{"formula": "tetragonal (P42/nmc) ZrO2 with Ce on 6.25% of the cation sites", "case": "clamped to the polar phase's (001) plane at +1% biaxial strain, in its own lowest orientation, one quasi-random Zr30Ce2O64 cell", "xc": "r²SCAN+rVV10", "average Bader charge per Ce atom [e]": 2.42, "average Bader charge per Zr atom [e]": 2.69, "average Bader charge per O atom [e]": -1.34}
{"formula": "bare Ir(111)", "case": "surface Ir atom (bonded to 9 Ir, and to Cl of the adsorbate; level with the adsorbate-free surface's top heavy atom; one of 6 alike) beside the adsorbed product of the step MoO2Cl* → MoO2* + Cl* (earlier: MoO2Cl2 dissociates at its bond to Cl), coverage 0.98 per nm²", "xc": "RPBE ΔSCF on r²SCAN+rVV10 geometries", "remark": "its lab check passed, but had no case like this; the product may have lower forms", "Ir 4f7/2 core-level binding energy relative to EF (calibrated against one experimental peak) [eV]": 60.49, "Ir 4f7/2 chemical shift referenced to the substrate's own Ir 4f7/2 line [eV]": -0.32}
{"formula": "bare Si(100) in the p(2×2) buckled-dimer reconstruction", "case": "I atom (in I3Ti; bonded to Ti, and to Si of the surface; one of 2 alike) of reacted TiI4 (split into I3Ti (on Si) and I (on Si)), at a coverage of 0.85/nm²", "xc": "r²SCAN on r²SCAN+rVV10 geometries", "remark": "other products may be lower", "ground-state partial charge on I from Bader analysis [e]": -0.49, "final-state Bader charge of I, including the core-hole charge [e]": 0.05, "Bader electron gain ΔN of the adsorbate in response to core ionization (overestimates the transferred charge)": 0.37}
{"formula": "Y3In5", "sg": "Cmcm, #63", "case": "r2SCAN cell and atomic positions, with c > a > b", "xc": "LAK + Boltzmann transport with a constant relaxation time", "remark": "the same calculation in r2SCAN missed its lab check on Hall coefficients for a constant mean free path; the mean Hall coefficient's sign depends on the scattering that is assumed", "normal Hall coefficient at 295 K (low field along a, negative for n-type conduction) [×10⁻¹⁰ m³/C]": -1.30, "ordinary Hall coefficient R0 at 295 K in a weak field parallel to b (negative for electron-like carriers) [×10⁻¹⁰ m³/C]": -5.59, "295 K low-field ordinary Hall coefficient (B along c, electrons negative, holes positive) [×10⁻¹⁰ m³/C]": -5.17, "directional mean of the ordinary Hall coefficient for ωcτ ≪ 1 at 295 K (RH < 0 for electrons) [×10⁻¹⁰ m³/C]": -4.02}